Cd2SiTe4 (No. 121) was studied in HSE06, where its calculated electronic band gap equals 2.24 eV.